First-principles data

HSE06 on r2SCAN geometries run on amorphous InGaZnO4 of low density (4.75 g/cm³), O atom (bonded to 2 In and 2 Ga at 1.88 to 2.39 Å), defect-free, quenched sample 7 (remark: such values missed their lab check; a learned potential made the glass) finished: ¹⁷O C_Q = 3.76 MHz